Simulation summary

crystal; space group; case; theory; hole DOS effective mass (G0W0) [m₀]
tetragonal BeB₂S₄; I4̄; -; G0W0@r2SCAN, with spin-orbit coupling where it matters, at 300 K; 1.41
trigonal Mg₂GaSbTe₂; P3m1; start: r²SCAN, carriers: holes; G0W0@r2SCAN, with spin-orbit coupling where it matters, at 300 K; 0.43
cubic ordered RaHf₀.₅Ti₀.₅O₃; Fm3̄m; start: HSE06, carriers: holes; G0W0@HSE06, with spin-orbit coupling where it matters, at 300 K; 1.93
orthorhombic NbSbO₄; Pna2₁; start: r²SCAN, carriers: holes; G0W0@r2SCAN, with spin-orbit coupling where it matters, at 300 K; 5.01
tetragonal RuP₄; P4₁2₁2; start: r²SCAN, carriers: holes; G0W0@r2SCAN, with spin-orbit coupling where it matters, at 300 K; 2.07
monoclinic Ca₃MgGe₂Te₂O₁₄; C2/m; start: r²SCAN, carriers: holes; G0W0@r2SCAN, with spin-orbit coupling where it matters, at 300 K; 2.80
monoclinic ZrSnSi₂Se₆; C2; -; G0W0@r2SCAN, with spin-orbit coupling where it matters, at 300 K; 1.95
hexagonal SiC; P6₃; start: r²SCAN, carriers: holes; G0W0@r2SCAN, with spin-orbit coupling where it matters, at 300 K; 1.47
MgZnSc3SbS8; P21/m; -; G0W0@r2SCAN, with spin-orbit coupling where it matters, at 300 K; 3.95
MgInSbTe; R3m; -; G0W0@r2SCAN, with spin-orbit coupling where it matters, at 300 K; 0.39
B2AsP; P-4m2; -; G0W0@r2SCAN, with spin-orbit coupling where it matters, at 300 K; 0.41
trigonal BiMgCdAlTe₂; P3m1; start: r²SCAN, carriers: holes; G0W0@r2SCAN, with spin-orbit coupling where it matters, at 300 K; 0.32
BeGa2S4; I-4; -; G0W0@r2SCAN, with spin-orbit coupling where it matters, at 300 K; 1.37
SrIn2P2; P63/mmc; start: r²SCAN, carriers: holes; G0W0@r2SCAN, with spin-orbit coupling where it matters, at 300 K; 0.31
sapphire (Al₂O₃); -; -; G0W0@r2SCAN, with spin-orbit coupling where it matters, at 300 K; 4.32
beta-cristobalite-type GeO₂; I4̄2d; -; G0W0@r2SCAN, with spin-orbit coupling where it matters, at 300 K; 13.69
monoclinic PbNb₂O₆; C2/c; -; G0W0@r2SCAN, with spin-orbit coupling where it matters, at 300 K; 6.13
rhombohedral Mg₂InSbTe₂; R3m; -; G0W0@r2SCAN, with spin-orbit coupling where it matters, at 300 K; 0.59
tetragonal Ga₂GeTe; I4̄2d; start: r²SCAN, carriers: holes; G0W0@r2SCAN, with spin-orbit coupling where it matters, at 300 K; 0.29
orthorhombic Ra₂HfO₄; Pbam; -; G0W0@r2SCAN, with spin-orbit coupling where it matters, at 300 K; 2.41
monoclinic Y₂Zr₄O₁₁; Cm; start: r²SCAN, carriers: holes; G0W0@r2SCAN, with spin-orbit coupling where it matters, at 300 K; 4.49
rhombohedral MgGeO₃; R3c; -; G0W0@r2SCAN, with spin-orbit coupling where it matters, at 300 K; 6.08
tetragonal HfGe₂O₆; P4₂/mnm; start: r²SCAN, carriers: holes; G0W0@r2SCAN, with spin-orbit coupling where it matters, at 300 K; 2.25
orthorhombic CdGeAs₂; Pna2₁; start: r²SCAN, carriers: holes; G0W0@r2SCAN, with spin-orbit coupling where it matters, at 300 K; 0.31